DFT results

* HBr on α-cristobalite SiO2 (101) with 4.9 Si-H groups per square nanometre, undissociated, 0.61 molecules/nm²: r2SCAN+rVV10 shortest donor-H-to-acceptor distance in Br-H···O hydrogen bonds from the adsorbate 2.05 Å, largest adsorption-induced change in Br-H bond length 0.011 Å
* Ag impurity at the hcp Ru (11-23)[1-100] symmetric tilt GB, sitting substitutionally on Ru positions, solute excess counted as 3.63 solute atoms per nm²: LAK + Landauer transport (remark: the same calculation in r2SCAN missed its lab check on pure metals' clean boundaries; may not be converged) increase in resistance-area product over the clean boundary 0.031 fΩ m², RA product 0.688 fΩ m², 1 − T̄ (T̄ = mean electron transmission probability) 54.6 %, area-normalized Landauer conductance 0.7931 ×10¹⁵ S/m²
* bare Pt(111) slab, O atom (bonded to H and C; donating an H bond to O) of intact adsorbed acetylacetone (enol), coverage = 0.94/nm2: PBEsol ΔSCF on r2SCAN+rVV10 geometries (remark: not checked against measurements) core-level O 1s binding-energy shift (relative to O bonded to H and C in gaseous Hacac, after adding the adsorbate-free surface's work function) -0.69 eV
* first transition state in the aqueous cleavage of the Si-F bond of Si(SiH3)3-F (a cluster model of silicon after a halogen's etch) by water, 6 further explicit waters, in pure water, associative path; at this point: Si-O forms and H transfer: ωB97M-V/SMD//B3LYP-D4 WBI(Si–F_leaving) 0.39, central Si atomic charge (IAO) 0.57 e, partial charge on the leaving fluorine from intrinsic atomic orbital analysis -0.68 e, Wiberg bond order of the Si–O bond being formed 0.38
* Ni adsorbed on free-standing single-layer 2H-WSe2 with 2% biaxial compressive strain: HSE06 (remark: a hybrid suits the metal reservoir poorly; not checked against measurements) E^f[D^0] with fcc Ni as the Ni reservoir 2.13 eV
* CH3CH2CH2* → CH3CHCH2* + H* on Si/Ti-terminated Ti5Si3(0001): r2SCAN+rVV10//rev-vdW-DF2 (remark: the same calculation in rev-vdW-DF2 missed its lab check; run without spin, with rev-vdW-DF2's change with spin added; the program warned about an electronic state) activation energy (E_a) relative to the adsorbed reactant state 0.91 eV
* zincblende InP [F-43m], vacancy–N defect pair (V_P–N_P), charge 0, spin 1/2, about C1 symmetry, nucleus: P with 4 In at 2.54 to 2.63 Å, 6.3 Å from the atom with the most spin: PBEsol on HSE06 geometries (remark: this charge is never the stable one) spin density integrated over the atom's Voronoi cell 0.011 electrons
* OH- and NH-covered beta-phase Si3N4(0001) (6.0 and 6.0 per nm², respectively), N atom (in C8H25N4Ti; bonded to H, 2 C and Ti; donating an H bond to O) of reacted Ti(NMe2)4 (turned into C8H25N4Ti (with H from the slab, on O)), coverage = 0.67/nm2: HSE06 ΔSCF on r2SCAN+rVV10 geometries (remark: not checked against measurements; the surface is metastable, as it has a lower form; other products may be lower) N 1s binding energy minus that of N bonded to 2 C and Ti in gas-phase Ti(NMe2)4 2.82 eV